amorphous oxide with a metal composition of In:Ga:Zn = 4:2:3, In atom (bonded to 6 O at 2.14 to 2.28 Å), pristine structure from quench run 2; LAK on r2SCAN geometries (remark: such values missed their lab check, which had only other elements; a learned potential made the glass); ¹¹⁵In nuclear quadrupole coupling constant (C_Q) 88 MHz
isolated neutral V–Br atom pair, lowest-energy electronic solution found, head-on encounter, energy as E_CM; scalar-relativistic ωB97M-V (remark: not checked against measurements); internuclear separation at closest approach for E = 1000 eV 0.550 Å; internuclear separation at closest approach for E = 3000 eV 0.3841 Å
β-Si3N4 (P63/m), N on Si's site, net spin 1 μB at charge -4 and 0 μB at charge -5; r2SCAN (remark: one charge is never the lowest (negative U); the same atoms are lower as another defect; an unsure charge correction; such energies were too low in their lab check); vertical photoionization energy for electron emission from charge state -5 2.17 eV; vertical emission energy for radiative hole capture at charge state -5 2.82 eV
HfZrO4 (P-1), Sb on Hf's site, an ordered alloy; r2SCAN with HSE06 band edges (remark: the host's gap may be too narrow; this method missed its lab check); (+/−) defect level above the top of the valence band 3.14 eV; (+/−) defect level below the bottom of the conduction band 2.24 eV